Calculated properties

HSE06 predicts that Mg1 Te5 Zn4 (I-4m2, no. 119) has a calculated E_g (direct) of 2.291 eV, a harmonic mean of the directional hole effective masses of 0.276 mₑ, a G_VRH of 21.20 GPa, an isotropic Young's modulus in the Voigt–Reuss–Hill (VRH) scheme of 54.99 GPa, a C11 of 78.82 GPa and a C12 of 20.38 GPa.
HSE06 gives Cs1 H2 Pd1 Rb1 (R3m, no. 160) a calculated E_g (direct) of 2.783 eV.